compound	system	theory	remark	mean distance moved by the anions relative to the cations [Å]	Z* of an anion averaged over its travel [e]
Gd,Ti-codoped polar orthorhombic (Pca2_1) HfO2 with Gd on 6.25% and Ti on 3.12% of the cation sites and compensating vacancies on 1.56% of the O sites	zero external stress, single Hf29Gd2TiO63 SQS cell, concerted ferroelectric switching by O migration across the cation layers via Pbcm	r2SCAN+rVV10	-	0.709	-2.04
wurtzite AlN with La on 16.7% of the cation sites	stress-free, one quasi-random Al40La8N48 cell, uniform polarization reversal through the layered hexagonal structure	r2SCAN+rVV10	-	1.221	-2.96
wurtzite Al0.75Sc0.25N with 8.33% Hf on the cation sublattice and 8.33% C on the anion sublattice	unstressed, one Al32Sc12Hf4C4N44 SQS, uniform polarity inversion across the flat-layer hexagonal state	r2SCAN+rVV10	-	0.967	-3.08
polar orthorhombic (Pca21) Hf0.5Zr0.5O2 with Al on 6.25% of the cation sites and compensating vacancies on 1.56% of the O sites	(111) film at 0% biaxial strain, one quasi-random Hf15Zr15Al2O63 cell, uniform polarization reversal with oxygen crossing the cation planes, through Pbcm	r2SCAN+rVV10	-	0.759	-2.02
polar orthorhombic (Pca21) Hf0.5Zr0.5O2 with Sc on 6.25% of the cation sites and compensating vacancies on 1.56% of the O sites	(111) film at -1% biaxial strain, one quasi-random Hf15Zr15Sc2O63 cell, uniform polarization reversal with the polar and spacer layers swapping roles	r2SCAN+rVV10	-	0.564	-1.96
Lu-doped wurtzite AlN with Lu on 33.3% of cation sites	uniform switching path through layered-hexagonal, (0001) film, ε_biax = +2%, one quasirandom Al32Lu16N48 cell	r2SCAN+rVV10	-	0.968	-3.07
polar orthorhombic HfO2 (space group Pca2₁)	(111) film, biaxial strain ε = +2%, uniform switching, tetragonal pathway	r2SCAN+rVV10	the tetragonal structure is no minimum here, so the path may pass by others	0.532	-1.93
polar o-ZrO2 co-doped on the cation sublattice with Gd (3.12%) and Ta (3.12%)	stress-free, single Zr30GdTaO64 special quasirandom structure, collective polarization reversal through the nonpolar tetragonal intermediate	r2SCAN+rVV10	-	0.575	-1.97
polar o-HfO2 co-doped on the cation sublattice with In (3.12%) and Ta (3.12%)	stress-free, single Hf30InTaO64 special quasirandom structure, collective polarization reversal through the nonpolar tetragonal intermediate	r2SCAN+rVV10	-	0.571	-1.95
Pca2₁ ZrO2 with 25% Ti on the cation sites	zero external stress, single Zr24Ti8O64 SQS cell, concerted ferroelectric switching by O migration across the cation layers via Pbcm	r2SCAN+rVV10	-	0.807	-2.04
polar orthorhombic (Pca21) ZrO2 with Be on 3.12% of the cation sites and compensating vacancies on 1.56% of the O sites	stress-free, one quasi-random Zr31BeO63 cell, uniform polarization reversal with the polar and spacer layers swapping roles	r2SCAN+rVV10	-	0.498	-2.02
Pca2₁ HfO2 with 6.25% Ti on the cation sites	(111)-oriented film at +1% epitaxial strain, biaxial, one Hf30Ti2O64 special quasirandom structure, uniform switching through the t-phase	r2SCAN+rVV10	the tetragonal structure is distorted	0.544	-1.94
Ca-doped polar orthorhombic ZrO2 (Pca2₁) with Ca on 3.12% of cation sites and charge-compensating vacancies on 1.56% of O sites	(111) thin film, in-plane biaxial strain +3%, one Zr31CaO63 quasirandom supercell, homogeneous ferroelectric switching along the Pbcm path in which O²⁻ penetrates the cation planes	r2SCAN+rVV10	-	0.880	-2.01
Y-doped polar orthorhombic ZrO2 (Pca2₁) with Y on 6.25% of cation sites and charge-compensating vacancies on 1.56% of O sites	(001)-oriented film at +2% epitaxial strain, biaxial, one Zr30Y2O63 special quasirandom structure, uniform switching through the t-phase	r2SCAN+rVV10	the tetragonal structure is no minimum here, so the path may pass by others	0.485	-1.88
ferroelectric orthorhombic phase of HfO2 with 50% Zr on cation sites, the dopants filling neighbouring cation layers perpendicular to [010] one after another	free of stress, Hf16Zr16O64 per cell, coherent 180° polarization switching through the tetragonal (t) phase	r2SCAN+rVV10	-	0.573	-1.96
Mg/Mo co-substituted wurtzite AlN with cation-site fractions of 12.5% Mg and 4.17% Mo	unstressed, one Al40Mg6Mo2N48 SQS, uniform polarity inversion across the flat-layer hexagonal state	r2SCAN+rVV10	-	1.130	-3.00